{"formula": "VMo4", "sg": "R-3m", "case": "(0001) surface, 8.9 Å film", "xc": "mBEEF", "remark": "doubtful: it includes the strain energy of another functional's geometry", "surface energy per unit area [J/m²]": 3.15}
{"formula": "titanium manganese iridium germanide (TiMnIrGe)", "sg": "F-43m, cubic", "xc": "DFT (r2SCAN)", "average electron effective mass [m_e]": 0.54}